DFT results

formula & case & theory & remark & result \\
\hline
gaseous SiF(NH2)2 & name: diamidofluorosilicon & B2GP-PLYP-D3(BJ)//ωB97X-D3(BJ) & not checked against measurements & IE_v 7.97 eV; adiabatic ionisation potential (AIP) 6.30 eV; vertical first electron affinity 0.43 eV; adiabatic electron affinity 1.03 eV; anion vertical electron detachment energy (VEDE) 2.08 eV \\
gaseous SrI2 & name: strontium diiodide & r2SCAN-D4//ωB97X-D3(BJ) & not checked against measurements & IE_v 8.38 eV; adiabatic IE with rearrangement upon ionization 8.02 eV; adiabatic electron affinity 1.30 eV \\
gaseous MoO3 & name: molybdenum trioxide & B2GP-PLYP-D3(BJ)//ωB97X-D3(BJ) & not checked against measurements; spin-contaminated & IE_v 12.00 eV \\
gaseous InHBr2 & name: dibromohydridoindium & B2GP-PLYP-D3(BJ)//ωB97X-D3(BJ) & not checked against measurements & IE_v 10.47 eV; adiabatic ionisation potential (AIP) 9.82 eV; vertical first electron affinity 0.46 eV; adiabatic electron affinity 1.75 eV; anion vertical electron detachment energy (VEDE) 2.72 eV \\